First-principles data

crystal & space group & system & method & remark & result \\
\hline
orthorhombic VK2Cl3F & No. 71 & (010) face, d_slab = 9.8 Å & LDA+U & not the ground state; doubtful: it includes the strain energy of another functional's geometry & E_surf 0.41 J m-2 \\
Sn2Si5C4Ge3 & Cm & P substituting for Ge (next to 4 Si), 11.1% P & DFT-HSE06 & - & near-Fermi-level density of states (DOS, window half-width ≈ 0.4 eV) 0.128 states/eV per atom \\
monoclinic WNbS3Se & No. 6 & - & TASK & - & near-Fermi-level density of states (DOS, window half-width ≈ 0.4 eV) 0.364 states/eV per atom \\
tetragonal SrGeN2 & No. 122 & (110) face, d_slab = 8.0 Å & DFT-HSE06 & - & CBM depth below vacuum 1.74 eV \\
tetragonal FeAgAsO4 & No. 82 & - & DFT-r2SCAN & - & largest local spin magnetic moment μ_spin 3.510 Bohr magnetons \\
monoclinic SnCuSbSe3 & No. 11 & - & DFT-r2SCAN & doubtful & electron effective mass m* 0.23 mₑ \\
rhombohedral CdPb3S2Se2 & No. 160 & As replacing S (next to 3 Cd and 3 Pb), substituted fraction x = 1/8 & DFT-r2SCAN & - & a 4.214 Å; c 41.20 Å; ⟨dNN⟩ (dopant site, 6-fold coordination) 2.908 Å; per-atom volume change ΔV/V0 0.317 % \\
rhombohedral ordered Mg0.25Hg0.75Te & No. 160 & - & DFT-r2SCAN & - & a 4.638 Å; c 45.18 Å; D_calc 6.726 g/cm^3; average nearest-neighbor distance 2.829 Å; min. internuclear distance 2.806 Å \\
tetragonal GaRh5Sc2B2 & No. 127 & - & MS-B86bl & - & near-Fermi-level density of states (DOS, window half-width ≈ 0.4 eV) 0.281 states/eV per atom \\
rhombohedral Ga4Mn3 & No. 166 & neutral Mn vacancy (14-fold site), 28-atom supercell & DFT-PBEsol & - & near-Fermi-level density of states (DOS, window half-width ≈ 0.4 eV) 0.625 states/eV per atom; spin polarization P close to the Fermi level -48.47 %; total spin moment per cell 27.12 Bohr magnetons; largest local spin magnetic moment μ_spin 2.688 Bohr magnetons \\
α-UH2O4 & - & neutral U vacancy, relative to the pure elements, supercell of 56 atoms & r2SCAN+D3(BJ) & - & formation enthalpy 16.58 eV \\
Mg2CuInS4 & I-42m & (100) surface, 5.6 Å film & PET-OMat-S (machine-learned potential) & - & E_surf 0.91 J m-2 \\
Ca3Au2Ga7 & C2/m & Sc substituting for Ca (16-fold site), 1 in 9 & DFT-r2SCAN & - & near-Fermi-level density of states (DOS, window half-width ≈ 0.4 eV) 0.335 states/eV per atom \\
monoclinic TiZr2N2 & No. 12 & - & DFT (LDA) & - & near-Fermi-level density of states (DOS, window half-width ≈ 0.4 eV) 0.463 states/eV per atom \\
Zn2Pt3 & - & (0001) slab, ~11 Å slab cut parallel to {111} of the cubic parent structure, with Ni occupying the outermost Pt sites & WC & - & near-Fermi-level density of states (DOS, window half-width ≈ 0.2 eV) 0.728 states/eV per atom \\
Ni2SiO4 spinel & - & Sn replacing Ni, substituted fraction x = 1/8 & LDA+U & - & calculated largest Eg near the Fermi energy 0.707 eV; calculated energy of the lowest unoccupied state relative to the highest occupied state 0.119 eV \\